{"compound": "Mn substituting for Si at the coincidence interface between O-terminated α-quartz SiO₂(0001) and B20 CoSi(001)", "system": "substituting for Si 1.7 Å from the interface plane, one solute atom per 1.54 nm², matched at 8:7 surface cells, rotated by 0°, SiO2 strained by 2.9% and 1.8%", "method": "r2SCAN", "remark": "not checked against measurements; an idealized interface, with no sites tried inside the SiO2; the partner has distorted; r2SCAN probably overstates its magnetism; the host has moments that may be an artifact; the interface was relaxed in a higher electronic state", "energy of the segregated solute minus that of the solute on a substitutional site in bulk CoSi [eV]": -0.93}